According to LDA on r2SCAN+rVV10 geometries, a free-standing (-111) film of 6 cation layers cut from monoclinic (P21/c) ZrO2 (2×1 cell, bare, doped with 2 La for Zr and 1 O vacancy per 89 Å² cell, dopants in the outermost cation layer) (remark: not checked against measurements) has a solution energy (taking up hexagonal La2O3 and giving off monoclinic ZrO2) of -0.819 eV per La and a change on doping in the vacuum-level step (face near the dopants minus far face) of -0.73 eV.